| Formula | Symmetry | Case | Theory | Remark | Result |
|---|---|---|---|---|---|
| ordered Sn0.5Ge0.5Te | R-3m, no. 166 | strained +6.75% in shear between [1-100] and [0001] | revPBE | - | E_strain 21.43 meV per atom; shearing stress 3.389 GPa |
| shandite-type Pd3Pb2S2 | - | uniaxial [11-20] strain of +2%, laterally clamped | PET-MAD-S 1.6 (machine-learned potential) | - | E_strain 1.743 meV per atom; tension-positive uniaxial stress 1.310 GPa |
| tungsten(IV) telluride (WTe2) | - | 2D form, biaxial in-plane strain ε = +3% | revPBE | - | E_strain 18.54 meV per atom; mean in-plane 2D stress (positive = tensile) 2.692 N/m |
| rhombohedral elemental antimony | R-3m, no. 166 | (0001) biaxial strain, ε = -2% | PBE | - | E_strain 7.531 meV per atom; mean in-plane stress σ_∥ (positive = tensile) -1.595 GPa |
| InGaNAs | P3m1 | -0.5% biaxial strain in the (11-20) plane | MACE-MPA-0 (machine-learned potential) | - | E_strain 0.370 meV per atom; mean in-plane stress σ_∥ (positive = tensile) -0.603 GPa |
| indium monoarsenide (InAs) | - | uniaxial [001] strain of +2%, laterally clamped | r2SCAN | - | E_strain 2.802 meV per atom; tension-positive uniaxial stress 1.560 GPa |
| ordered GaP0.75As0.25 | P-4m2, no. 115 | (001) biaxial strain, ε = -2.4% | LDA | - | E_strain 10.90 meV per atom; mean in-plane stress σ_∥ (positive = tensile) -3.648 GPa |
| F1 H2 La1 | P6/mmm, no. 191 | -1% [11-20] uniaxial strain | r2SCAN | - | E_strain 0.560 meV per atom; tension-positive uniaxial stress -1.021 GPa |
| ordered Ga0.5Al0.5Sb | Pmc2_1, no. 26 | strained +1.8% in shear between [100] and [010] | MACE-MPA-0 (machine-learned potential) | - | E_strain 0.742 meV per atom; shearing stress 0.443 GPa |
| copper cobalt aluminum oxide (CuCo2AlO4) | C2/m, no. 12 | +1.5% biaxial strain in (001), no Poisson relaxation | PET-OMAD-S (machine-learned potential) | - | E_strain 6.724 meV per atom; mean in-plane stress σ_∥ (positive = tensile) 7.099 GPa |
| SnOS | P213 | +2% uniaxial strain along [110] | r2SCAN | doubtful: it includes the strain energy of another functional's geometry | E_strain 2.249 meV per atom |
| ordered Sc0.4In0.4Al0.2N | R3m, no. 160 | (0001) biaxial strain, ε = -0.8% | PET-OMat-S+D3(BJ) (machine-learned potential) | - | E_strain 1.986 meV per atom; mean in-plane stress σ_∥ (positive = tensile) -3.681 GPa |